We ran r2SCAN meta-GGA on the (11-20) surface plane of AlSi3C3N (space group P3m1, trigonal) and found that its surface energy is 2.78 J m-2. When the (10-12) surface of LuHfB4 (space group P6/mmm) is calculated with r2SCAN meta-GGA, the surface energy is 2.69 J m-2. When the (331) surface of Sr2Ge (space group Fm-3m) is calculated with r2SCAN meta-GGA, the surface energy is 0.57 J m-2. When the (010) surface plane of K2ZnV2O7 (space group C2/c, monoclinic) is calculated with r2SCAN+U, the surface energy is 0.31 J m-2. We ran r2SCAN+rVV10 on the (102) surface plane of Ge3P7Se3 (space group P21, monoclinic) (remark: perhaps lowered by a distortion) and found that its surface energy is 0.38 J m-2. When the (100) surface of MgAl2Te4 (space group I-4) is calculated with r2SCAN meta-GGA, the surface energy is 0.45 J m-2. We ran DFT (PBEsol) on the (310) surface plane of CaCu2Al (space group Pna21, orthorhombic) and found that its surface energy is 1.22 J m-2. When the (10-14) surface of YGe2Si6O (space group R-3m) is calculated with r2SCAN meta-GGA (remark: perhaps lowered by a distortion), the surface energy is 1.58 J m-2. We ran r2SCAN meta-GGA on the (0001) surface of CuRhTe2 (space group P-3m1) and found that its surface energy is 0.33 J m-2. We ran r2SCAN meta-GGA on the (21-30) surface plane of Sr3BP3 (space group P63/m, hexagonal) (remark: may be polar) and found that its surface energy is 0.53 J m-2. We ran r2SCAN meta-GGA on the (111) surface plane of SrNiH3 (space group Pm-3m, cubic) (nonmagnetic calculation) and found that its surface energy is 0.89 J m-2. We ran r2SCAN meta-GGA on the (121) surface of HoScS3 (space group Pnma) and found that its surface energy is 0.74 J m-2. We ran r2SCAN meta-GGA on the (221) surface plane of Tl3VSe4 (space group I-43m, cubic) (remark: perhaps lowered by a distortion) and found that its surface energy is 0.21 J m-2. We ran DFT (PBEsol) on the (110) surface plane of Li3Pd4Al (space group Im-3m, cubic) and found that its surface energy is 1.41 J m-2. We ran r2SCAN meta-GGA on the (013) surface plane of FeNiPt (space group Imm2, orthorhombic) and found that its surface energy is 1.94 J m-2. When the (11-20) surface plane of wurtzite lithium chloride is calculated with r2SCAN meta-GGA, the surface energy is 0.26 J m-2. We ran r2SCAN meta-GGA on the (0001) surface plane of YHfONS (space group P3m1, trigonal) and found that its surface energy is 1.19 J m-2. When the (10-1) surface plane of HfTi5N6 (space group C2/m, monoclinic) is calculated with r2SCAN meta-GGA, the surface energy is 1.51 J m-2. When the (001) surface plane of C2H4B7N7 (space group Pm, monoclinic) is calculated with r2SCAN+rVV10, the surface energy is 0.10 J m-2. When the (10-17) surface plane of NaAcS2 (space group R-3m, rhombohedral) is calculated with r2SCAN+rVV10, the surface energy is 0.56 J m-2. When the (001) surface plane of ZnSi2PN5 (space group P21, monoclinic) is calculated with r2SCAN meta-GGA, the surface energy is 1.51 J m-2. When the (110) surface plane of Ba3Al6Si2O16 (space group C2, monoclinic) is calculated with r2SCAN meta-GGA, the surface energy is 1.32 J m-2. We ran r2SCAN meta-GGA on the (101) surface plane of CoAlSi (space group Aea2, orthorhombic) (nonmagnetic calculation) and found that its surface energy is 1.83 J m-2. When the (311) surface of Pd3Se4 (space group Fd-3m) is calculated with r2SCAN+rVV10, the surface energy is 0.81 J m-2. We ran r2SCAN meta-GGA on the (0001) surface plane of ScBeB (space group P63/mmc, hexagonal) and found that its surface energy is 2.16 J m-2. We ran r2SCAN meta-GGA on the (100) surface of PbLa2Se4 (space group I-42d) (remark: may be polar) and found that its surface energy is 0.62 J m-2. We ran r2SCAN meta-GGA on the (10-12) surface plane of AuBe2 (space group P63/mmc, hexagonal) and found that its surface energy is 1.57 J m-2. When the (10-1) surface plane of LiCr(TeO3)2 (space group P21, monoclinic) is calculated with r2SCAN+U, the surface energy is 0.86 J m-2. We ran r2SCAN+rVV10 on the (011) surface plane of ordered CdIn3SnAs0.5P4.5 (space group C2, monoclinic) and found that its surface energy is 0.83 J m-2. When the (100) surface plane of ordered Cs2Hg0.5Cd0.5Sn (space group P42/m, tetragonal) is calculated with r2SCAN+rVV10, the surface energy is 0.32 J m-2. When the (101) surface of TiRuSi (space group Pnma) is calculated with r2SCAN meta-GGA, the surface energy is 2.11 J m-2. We ran r2SCAN meta-GGA on the (0001) surface plane of Sr7Ag3 (space group P63mc, hexagonal) and found that its surface energy is 0.49 J m-2.